PET-OMAD-S+D3(BJ) (machine-learned potential) predicts that In2Ga2Se3Te in #8 (+2% biaxial strain in the (100) plane) has a ΔE vs. the undeformed cell of 5.726 meV per atom and an average in-plane stress (tensile positive) of 1.702 GPa.

MACE-MPA-0 (machine-learned potential) predicts that TaNbCN in #160 (-1% biaxial strain in the (0001) plane) has a ΔE vs. the undeformed cell of 2.874 meV per atom and an average in-plane stress (tensile positive) of -4.218 GPa.

RPBE+D3 gives Li3PS4 in #121 (-2% uniaxial strain along [110]) a ΔE vs. the undeformed cell of 0.658 meV per atom and a tension-positive uniaxial stress of -0.514 GPa.

PET-MAD-S 1.6 (machine-learned potential) gives TaNbCo6 in P-6m2 (+1.2% biaxial strain in the (0001) plane) a ΔE vs. the undeformed cell of 4.785 meV per atom and an average in-plane stress (tensile positive) of 5.334 GPa.

GGA-PBE gives ScCuTe2 in #156 (+1% uniaxial strain along [11-20]) a ΔE vs. the undeformed cell of 0.482 meV per atom and a tension-positive uniaxial stress of 0.625 GPa.

GGA-PBEsol predicts that HfZrO4 in #115 (-1.6% biaxial strain in the (001) plane) has a ΔE vs. the undeformed cell of 11.11 meV per atom and an average in-plane stress (tensile positive) of -9.981 GPa.

PBE+D3(BJ) predicts that CuSnO2 in #99 (+3% uniaxial strain along [100]) (remark: doubtful) has a ΔE vs. the undeformed cell of 4.788 meV per atom.

EAM (force field) predicts that Fe2PtNi in #47 (+1% biaxial strain in the (001) plane) has a ΔE vs. the undeformed cell of 1.815 meV per atom and an average in-plane stress (tensile positive) of 2.468 GPa.

CHGNet 0.3.0 (machine-learned potential) predicts that ZrSi2O6 in C222 (+1.5% biaxial strain in the (001) plane) has a ΔE vs. the undeformed cell of 1.762 meV per atom and an average in-plane stress (tensile positive) of 1.059 GPa.

SevenNet-l3i5 (machine-learned potential) gives β-brass (CuZn) in #221 (-2.4% biaxial strain in the (110) plane) a ΔE vs. the undeformed cell of 7.648 meV per atom and an average in-plane stress (tensile positive) of -4.216 GPa.

SevenNet-l3i5 (machine-learned potential) gives δ-WN in P-6m2 (+1.6% biaxial strain in the (0001) plane) a ΔE vs. the undeformed cell of 9.624 meV per atom and an average in-plane stress (tensile positive) of 8.956 GPa.

PET-OMAD-S (machine-learned potential) predicts that AgCuSe in #129 (+1% uniaxial strain along [110]) has a ΔE vs. the undeformed cell of 0.143 meV per atom and a tension-positive uniaxial stress of 0.260 GPa.

MACE-MPA-0 (machine-learned potential) gives La2ScAlO6 in #87 (+0.8% biaxial strain in the (001) plane) a ΔE vs. the undeformed cell of 1.422 meV per atom and an average in-plane stress (tensile positive) of 2.291 GPa.

GFN1-xTB (tight binding) predicts that Ti5NbC3N3 in #156 (-3% uniaxial strain along [1-100]) has a ΔE vs. the undeformed cell of 9.250 meV per atom and a tension-positive uniaxial stress of -10.99 GPa.

MACE-MPA-0 (machine-learned potential) predicts that PtPdCo2Si4 in Pm (-2% uniaxial strain along [010]) has a ΔE vs. the undeformed cell of 1.457 meV per atom and a tension-positive uniaxial stress of -1.738 GPa.

GGA-PBEsol predicts that Sc2O3 in #160 (-0.5% uniaxial strain along [1-100]) has a ΔE vs. the undeformed cell of 0.130 meV per atom and a tension-positive uniaxial stress of -0.680 GPa.